First-principles data

## TiRh2Pd in P4/mmm
DFT (r2SCAN) results
imaginary part of the interband dielectric function at 3 eV: 27
imaginary part of the interband dielectric function at 5 eV: 6.3

## BiTeSe in C2/m
r2SCAN+rVV10 results
bulk modulus: 30 GPa

## WCrAl2 in P4mm
DFT (r2SCAN) results
unscreened free-carrier plasma energy ħω_p: 4.08 eV
minimum principal-axis bare plasma energy ħω_p,min: 2.49 eV
lowest bulk plasmon energy: 19.85 eV
solar absorptance at zero transmittance: 50 %
visible light transmittance of a 10 nm film: 17 %
bandwidth of hyperbolic dispersion: 0.21 eV

## Bi2GeTe4 in R-3m
r2SCAN+rVV10 results
electron effective mass: 0.18 m₀

## Mg2InSn2 in P4/mbm
DFT (r2SCAN) results
L*: 91
CIE a*: 0.00
yellowness (b*): 6
CIELAB chroma C*: 6

## CrNbO4 in Pbcn
r2SCAN+U results
chromium electric field gradient (Vzz): -0.86 ×10²¹ V/m²
electric field gradient asymmetry η at the chromium nucleus: 0.62
modulus of the chromium nuclear quadrupole coupling e²Qq/h: 3.11 MHz
highest pure quadrupole resonance frequency of chromium: 1.65 MHz
niobium electric field gradient (Vzz): -3.83 ×10²¹ V/m²
electric field gradient asymmetry η at the niobium nucleus: 0.99

## Ag13Al5 in Pm
DFT (r2SCAN) results
cell volume per atom: 16.6 Å³ per atom

## Ag4SBr2 in P21/m
r2SCAN+rVV10 results
hole DOS mass mdh: 2.4 m₀
NV (300 K): 9.6e+19 per cm³
energy spacing of the two uppermost valence bands: 0.00 eV